Within HSE06+D3(BJ), a sheet of HfTa2Se6 in C2/m (2 layers) is found to have a calculated band gap of 0.00 eV.
Within HISS+SOC, the (110) surface of TaCuZn2 in P4mm (4.0 Å film) is found to have a calculated band gap of 0.00 eV.
Sr₂CN₂F₂ in P3̄m1 was studied in HISS, where its calculated band gap equals 5.55 eV.
A (001) slab of Ti₃Cu₂O in P4₁32 (film 10.0 angstroms in thickness) was studied in HSE, where its calculated band gap equals 0.00 eV.
Within HSE, a (100) slab of FrLiMgTe₂ in I4̄m2 (film 13.9 angstroms in thickness) is found to have a calculated band gap of 2.60 eV.
A (0001) slab of K₂NbCl₆ (potassium hexachloroniobate(IV)) in P3̄m1 (film 11.3 angstroms in thickness) was studied in HISS+SOC, where its calculated band gap equals 0.00 eV.
The (101) surface of Ru4PdSi5 in P4/mmm (11.4 Å film) was studied in HSE, where its calculated band gap equals 0.00 eV.
Within HSE, a (010) slab of ordered CdS₀.₂₅Se₀.₇₅ in C2/m (film 9.8 angstroms in thickness) is found to have a calculated band gap of 0.00 eV.
RhAuP₂O₈ in C2/m was studied in PBEsol+DMFT, where its calculated band gap equals 0.30 eV.
A (112̄0) slab of CsHgBiF₆ in P312 (film 6.2 angstroms in thickness) was studied in HSE12+SOC, where its calculated band gap equals 6.09 eV.
CuAg₃Zn₂Ge₂Se₈ in C2 was studied in PBE0, where its calculated band gap equals 1.43 eV.
Within GGA-PBEsol, a (110) slab of CsRbTe₃ in Cmc2₁ (film 13.7 angstroms in thickness) is found to have a calculated band gap of 0.76 eV.
VCoNi2Si5 in Imm2 was studied in r²SCAN+rVV10, where its calculated band gap equals 0.00 eV.
Within r²SCAN, a (100)-cut slab of PdAu₄In (film thickness ~9 Å, plane indexed on the ordered lattice, Cu replacing the outermost Au atoms) is found to have a calculated band gap of 0.00 eV.
A (110) slab of MgZr₂Pt in P4mm (film 4.7 angstroms in thickness) was studied in r²SCAN, where its calculated band gap equals 0.00 eV.
A (110) slab of IrCo₄ in I4/m (film 7.9 angstroms in thickness) was studied in r²SCAN, where its calculated band gap equals 0.00 eV.
Within r²SCAN, CuAg₃In₄Te₈ in Cm is found to have a calculated band gap of 0.00 eV.
Within HSE, SrSc2S4 in Cmcm is found to have a calculated band gap of 1.86 eV.
A (010) slab of Na₂Cu₂ZrS₄ in C2/m (film 7.4 angstroms in thickness) was studied in HSE12s, where its calculated band gap equals 2.41 eV.
A two-dimensional crystal of BiSF in Pnma (2-layer-thick film) was studied in HISS+SOC, where its calculated band gap equals 2.59 eV.
A (112̄0) slab of Tl₂GeF₆ (thallium hexafluorogermanate) in P3̄m1 (film 11.6 angstroms in thickness) was studied in HSE, where its calculated band gap equals 5.93 eV.
NaCuF₃ (sodium copper trifluoride) in Pnma was studied in r²SCAN, where its calculated band gap equals 0.75 eV.
Within LDA, InAlS3 in R3c is found to have a calculated band gap of 1.55 eV.
Within GGA-PBEsol, a (110) slab of MnAu₂Ga in Fm3̄m (film 8.9 angstroms in thickness) is found to have a calculated band gap of 0.00 eV.
Within r²SCAN+D3(BJ), Hf2Au3 in P4/nmm is found to have a calculated band gap of 0.00 eV.
Within HSEsol+SOC, Ba₅ZnCd₅ in Amm2 is found to have a calculated band gap of 0.00 eV.
A (100) slab of Co₂PtNi₈ in C2/m (film 12.3 angstroms in thickness) was studied in HSE, where its calculated band gap equals 0.00 eV.
A (010) slab of LaRu₂B₂ in Fddd (film 9.1 angstroms in thickness) was studied in HSE03, where its calculated band gap equals 0.00 eV.
Within HSEsol, Tl₅InS₄ in C2/m is found to have a calculated band gap of 0.82 eV.
Within HSEsol, CoPdNi₄ in P3m1 is found to have a calculated band gap of 0.00 eV.
A (112̄0) slab of Ba₂Zn₂O₂SeTe in P3m1 (film 8.4 angstroms in thickness) was studied in HISS+SOC, where its calculated band gap equals 3.19 eV.
Within HSEsol+SOC, Sn2HgBi2 in P4/mbm is found to have a calculated band gap of 0.00 eV.